## Zr4CoAu in I422, no. 97
rev-vdW-DF2 results
DOS within ~0.2 eV of EF: 1.275 states/eV per atom

## TiTaRu2 in P4/mmm, no. 123
r2SCAN results
DOS within ~0.2 eV of EF: 0.724 states/eV per atom
average Fermi velocity: 3.130 10⁵ m/s

## Pd3AuInSn in P3m1, no. 156
LAK results
DOS within ~0.2 eV of EF: 0.407 states/eV per atom

## CdI2-type PtSe2
rev-vdW-DF2 results
DOS within ~0.2 eV of EF: 0.213 states/eV per atom
average Fermi velocity: 3.938 10⁵ m/s

## Y2AgGa in P4/mmm, no. 123, P = 3 GPa
PBE results
DOS within ~0.2 eV of EF: 0.664 states/eV per atom
average Fermi velocity: 3.427 10⁵ m/s

## BaAl2 in Fd-3m
r2SCAN results
DOS within ~0.2 eV of EF: 0.518 states/eV per atom
G_Hill: 32.65 GPa
polycrystalline Young's modulus (Hill): 78.45 GPa
C11: 86.42 GPa
C12: 22.45 GPa
C44: 33.11 GPa

## RuNi3Sn4 in R3, no. 146
PBE results
DOS within ~0.2 eV of EF: 0.494 states/eV per atom

## NaSb in P4/mmm
r2SCAN results
DOS within ~0.2 eV of EF: 0.282 states/eV per atom
average Fermi velocity: 12.26 10⁵ m/s

## TiNbN2 in P4/mmm, no. 123
r2SCAN results
DOS within ~0.2 eV of EF: 0.465 states/eV per atom
energy relative to the C2/m phase: 12.98 meV atom⁻¹

## Ca2SnPBr3 in P4/mmm, no. 123, ε_[100] = +0.75%, uniaxial
LDA results
DOS within ~0.2 eV of EF: 0.125 states/eV per atom

## MgLi2 in Fd-3m, no. 227, +1% (001) biaxial strain
PBEsol results
DOS within ~0.2 eV of EF: 0.531 states/eV per atom
E_strained − E_unstrained: 0.476 meV atom⁻¹
average in-plane normal stress (+ tensile, − compressive): 0.420 GPa

## Bi2MnFeO6 in R3, no. 146, (0001) plane strained biaxially by +3%, remaining dimensions unchanged
LDA results
DOS within ~0.2 eV of EF: 0.481 states/eV per atom
degree of spin polarisation around EF: -92.08 %
maximum local spin moment: 3.520 Bohr magnetons

## Pd2Ge in P6_3/mmc, no. 194, P = 5 GPa
PBEsol results
DOS within ~0.2 eV of EF: 0.485 states/eV per atom

## Ga2PSb in R3m, no. 160
r2SCAN results
remark: doubtful
DOS within ~0.2 eV of EF: 0.025 states/eV per atom

## B2 NiMn in Pm-3m, +4.5% shear strain between [001] and [110]
PBEsol results
DOS within ~0.2 eV of EF: 0.767 states/eV per atom
degree of spin polarisation around EF: -64.81 %
maximum local spin moment: 3.315 Bohr magnetons
E_strained − E_unstrained: 8.815 meV atom⁻¹
shear stress τ: 5.365 GPa

## hcp Ru in P63/mmc
PBEsol results
DOS within ~0.2 eV of EF: 0.765 states/eV per atom
average Fermi velocity: 7.001 10⁵ m/s
G_Hill: 214.6 GPa
polycrystalline Young's modulus (Hill): 534.7 GPa
C11: 628.5 GPa
C12: 209.9 GPa
experiment: shear modulus = 172.6 GPa, Young's modulus = 410 GPa (polycrystal, as cast), C11 = 569.9 GPa (hcp, single crystal, 173 K), C12 = 187.8 GPa (hcp)

## LiCu4PAs2 in P4/mmm, no. 123, P = 16 GPa
PBEsol results
DOS within ~0.2 eV of EF: 0.287 states/eV per atom

## VNbS2Se2 in P3m1
vdW-DF-cx results
DOS within ~0.2 eV of EF: 0.673 states/eV per atom
degree of spin polarisation around EF: -20.10 %
maximum local spin moment: 0.789 Bohr magnetons

## ε-Ag3Sn in Pmmn, +0.8% uniaxial strain along [001]
LDA results
DOS within ~0.2 eV of EF: 0.273 states/eV per atom
E_strained − E_unstrained: 0.289 meV atom⁻¹
σ (uniaxial, tension positive): 0.551 GPa

## BAlAsBi in P3m1, no. 156
LDA results
DOS within ~0.2 eV of EF: 0.367 states/eV per atom
average Fermi velocity: 8.828 10⁵ m/s

## Ir2Ni2SiGe3 in Pm, no. 6, P = 12 GPa
TPSS results
remark: doubtful: the k-mesh, or the interpolation on it, may be too coarse
DOS within ~0.2 eV of EF: 0.340 states/eV per atom

## ZrNbN2 in P4/mmm, +3.6% biaxial strain in the (001) plane, other dimensions held
AM05 results
DOS within ~0.2 eV of EF: 0.499 states/eV per atom

## RuFe in Pm-3m
PBE results
DOS within ~0.2 eV of EF: 1.397 states/eV per atom
average Fermi velocity: 3.677 10⁵ m/s
C11: 278.2 GPa
C44: 152.3 GPa
maximum local spin moment: 2.517 Bohr magnetons

## Heusler ZrCu2Al
SCAN results
DOS within ~0.2 eV of EF: 0.290 states/eV per atom
average Fermi velocity: 7.764 10⁵ m/s

## Li in Im-3m, no. 229
r2SCAN results
DOS within ~0.2 eV of EF: 0.438 states/eV per atom
average Fermi velocity: 9.300 10⁵ m/s

## Cu2AsF in P-4m2
PBEsol results
DOS within ~0.2 eV of EF: 0.236 states/eV per atom
average Fermi velocity: 6.986 10⁵ m/s

## PtAl in R-3m, no. 166
LDA results
DOS within ~0.2 eV of EF: 0.258 states/eV per atom
average Fermi velocity: 9.911 10⁵ m/s

## Ni2H in R-3m, no. 166
PBE results
DOS within ~0.2 eV of EF: 1.169 states/eV per atom
average Fermi velocity: 2.129 10⁵ m/s
degree of spin polarisation around EF: -57.29 %
maximum local spin moment: 0.229 Bohr magnetons

## TaVS5 in Pm, at 9 GPa
PBE results
DOS within ~0.2 eV of EF: 0.382 states/eV per atom

## LuAuSn in F-43m, no. 216, P = 1 GPa
PBE+SOC results
DOS within ~0.2 eV of EF: 0.091 states/eV per atom

## Mn2FeGe in Ama2, no. 40, ε_[001] = -1.5%, uniaxial
PBE results
DOS within ~0.2 eV of EF: 0.766 states/eV per atom
degree of spin polarisation around EF: 12.03 %
maximum local spin moment: 1.709 Bohr magnetons
E_strained − E_unstrained: 2.158 meV atom⁻¹
σ (uniaxial, tension positive): -3.954 GPa

## Pd3Hg in Pm-3m, no. 221
PBEsol results
DOS within ~0.2 eV of EF: 0.990 states/eV per atom
average Fermi velocity: 3.527 10⁵ m/s
G_Hill: 41.04 GPa
polycrystalline Young's modulus (Hill): 114.2 GPa
C11: 202.9 GPa
C12: 161.8 GPa